GW (G₀W₀@r2SCAN) predicts that W3MoO12 in I4mm (+2% biaxial strain in the (110) plane, other dimensions held) has a theoretical E_g of 1.09 eV.

rVV10 predicts that C26H10N4Te4 in P-1, triclinic has a volume per atom of 13.6 A^3/atom.

HSE06+D3 gives AsNS2F6 in C2/m, monoclinic (at p = 4 GPa) a theoretical E_g of 3.20 eV.

DFT-LDA predicts that RuCaC in P4/nmm, tetragonal (at p = 3 GPa) has a N(E) within ~0.2 eV of E_F of 0.466 states/eV per atom.